Computed values

Task: estimate the DFT-PBE result for SiC7 (space group P-43m) (+2% biaxial strain in the (001) plane).
Answer: strain-induced change in total energy 13.04 meV/atom and average in-plane stress (σ_xx + σ_yy)/2 (tensile > 0) 14.84 GPa

Task: estimate the GFN1-xTB (tight binding) result for N5Ti3V2 (space group R-3m) (+2% uniaxial strain along [0001]).
Answer: strain-induced change in total energy 3.106 meV/atom and σ (uniaxial, tension positive) 4.683 GPa